First-principles data

amorphous Al2O3 with 7.2 OH per nm², etch step *Al + *OH + HF(g) + NH3(g) → *Al-F + H2O(g) + NH3(g) (HF turning OH into H2O, with NH3 as the proton's relay), 1.11 nm² cell by r²SCAN+rVV10 (remark: not checked against measurements; a barrierless path may exist; one patch of a glass that a learned potential made; the surface is metastable, as it has a lower form) → activation barrier (from the adsorbed state) 0.34 eV, transition-state energy (relative to the separated reactants) -1.38 eV, reverse barrier (from the adsorbed products) 0.48 eV, overall barrier (largest rise from any state to a later one, desorption included) 1.20 eV
clean (100) surface of TiN, reaction Mo(NtBu)2(NMe2)2 → Mo(NtBu)2(NMe2)* + NMe2* (Mo(NtBu)2(NMe2)2 = bis(tert-butylimido)bis(dimethylamido)molybdenum) at a full inhibitor layer of acetic acid (bound by AcOH → C2H3O2* + ½ H2; 5.6 per nm²), less one molecule per cell,, 1.78 nm² cell by rev-vdW-DF2//r²SCAN+rVV10 (remark: not checked against measurements; a structure isn't fully relaxed; from a constrained structure, not a true saddle) → transition-state energy (relative to the separated reactants) 1.23 eV, activation barrier (from the adsorbed state) 2.17 eV, shift of the transition-state energy by the inhibitor (inhibited less uninhibited surface, each at its best site) 3.40 eV